## MgGe(PO4)2 (C2/m), (001) surface, ending in half a plane of Ge over O, from the bulk band edges
DFT-r2SCAN results
electron affinity (EA): 1.97 eV

## MgCdZn2Se4 (I-42m), (110) surface, ending in Zn2Se2 over MgCdSe2, from the bulk band edges
r2SCAN+rVV10 results
electron affinity (EA): 4.37 eV

## AgV3O8 (P21/m), (001) surface, ending in O over V, from the bulk band edges
DFT-HSE06 results
electron affinity (EA): 6.38 eV

## cubic HgF2 (110), outermost layer a half layer of HgF2, subsurface HgF2, from the bulk band edges
DFT-r2SCAN results
electron affinity (EA): 6.31 eV

## wurtzite-derived Zn3WN4 (001), outermost layer 3 N, subsurface Zn3W, from the bulk band edges
DFT-r2SCAN results
electron affinity (EA): 3.59 eV

## WO3 (Pbcn), (110) surface, ending in WO over 2 O, from the bulk band edges
DFT-HSE06 results
electron affinity (EA): 6.63 eV
experiment: WO3 (P21/c): electron affinity = 6.4 eV

## tetragonal AgCuGa2Se4 (101) (I-4, No. 82), outermost layer Se, subsurface Ga, from the bulk band edges
DFT-HSE06 results
electron affinity (EA): 4.57 eV

## rock-salt CsH (Fm-3m), (111) surface, ending in half a plane of Cs over H, from the bulk band edges
DFT-HSE06 results
electron affinity (EA): -0.87 eV

## triclinic Cu2InAlSe3S (100) (P1, No. 1), outermost layer Cu, subsurface Se, from the bulk band edges
DFT-r2SCAN results
electron affinity (EA): 4.45 eV

## Ca3(PO4)2 (R-3m), (01-12) surface, ending in O over Ca, O and P, from the bulk band edges
DFT-r2SCAN results
electron affinity (EA): 0.74 eV

## SrHfV2O8 (C2/m), (001) surface, ending in half a plane of Sr over O, from the bulk band edges
DFT-HSE06 results
electron affinity (EA): 1.84 eV

## orthorhombic SrZrO3 (010) (Cmcm, No. 63), outermost layer O, subsurface Zr2O2, from the bulk band edges
DFT-HSE06 results
electron affinity (EA): 1.41 eV

## monoclinic La4PdO7 (20-1) (C2/m, No. 12), outermost layer O, subsurface La, from the bulk band edges
DFT-HSE06 results
electron affinity (EA): 3.14 eV

## tetragonal BaSr3Ti4O12 (110) (I4mm, No. 107), outermost layer a half layer of O, subsurface BaSrTi2O2, from the bulk band edges
DFT-r2SCAN results
electron affinity (EA): 3.86 eV

## monoclinic AgZnInTe3 (010) (Cm, No. 8), outermost layer AgZnInTe3, subsurface AgZnInTe3, from the bulk band edges
r2SCAN+rVV10 results
electron affinity (EA): 4.38 eV

## MgZn3Se4 (I-42m), (110) surface, ending in MgZnSe2 over Zn2Se2, from the bulk band edges
DFT-HSE06 results
electron affinity (EA): 3.65 eV

## hexagonal elpasolite Cs2NaCrF6 (0001), outermost layer a half layer of Na, subsurface CsF3, from the bulk band edges
DFT-HSE06 results
electron affinity (EA): -0.92 eV

## monoclinic LaTaO4 (012), outermost layer O, subsurface 2 O, from the bulk band edges
DFT-HSE06 results
electron affinity (EA): 2.61 eV

## trigonal Rb2PtC2 (21-30) (P-3m1, No. 164), outermost layer Rb, subsurface PtC2, from the bulk band edges
DFT-r2SCAN results
electron affinity (EA): 1.41 eV

## trigonal BaSrAg2P2 (0001) (P-3m1, No. 164), outermost layer a half layer of Sr, subsurface AgP, from the bulk band edges
r2SCAN+rVV10 results
remark: The ionisation energy lies outside the usual range, so it may be wrong
electron affinity (EA): 1.10 eV

## CaMg3(CO3)4 (R32), (10-11) surface, ending in O over O and Mg, from the bulk band edges
DFT-HSE06 results
electron affinity (EA): 1.07 eV

## melilite-type Ba2FeGe2O7 (110), outermost layer Ba, subsurface 2 O, from the bulk band edges
DFT-HSE06 results
electron affinity (EA): 0.74 eV

## Sr6GaN5 (P63/mcm), (0001) surface, ending in half a plane of Sr over GaN3, from the bulk band edges
DFT-HSE06 results
remark: The ionisation energy lies outside the usual range, so it may be wrong
electron affinity (EA): 0.38 eV

## diamond (C), (110) slab, outermost layer C, subsurface C, from the bulk band edges
DFT-HSE06 results
electron affinity (EA): 1.55 eV
experiment: electron affinity = 1.4 eV (diamond, single crystal, (110) face, oxygen-terminated surface, UPS)